crystal; space group; method; min. optical phonon freq. at Γ (imag. as negative) [cm^-1]
GaSBr; Pmn2_1; rVV10; 43.83
Ni2HfTe3; C2/m; GGA-PBEsol; 49.80
NiCu4Al2; Cm; EAM (force field); 98.88
RaPo3; P4/mbm; GGA-PBEsol; 27.90
ZnNiPdBa; R3m; GGA-PBEsol; 50.81
Mo2Nb; P-3m1; PET-MAD-S 1.6 (machine-learned potential); 161.1
ordered TiIn0.5Al0.5; P4/mmm; GGA-PBEsol; 115.7
MgIr2Sn2; P-3m1; GGA-PBEsol; 75.90